First-principles data

crystal  space group  system  method  remark  net magnetic moment of the simulation cell (spin only) [μB]  largest atomic spin magnetic moment [μB]
AlVO4  F-43m  Ti substituting for V, 25% Ti  DFT-LDA  doubtful  0.000  0.000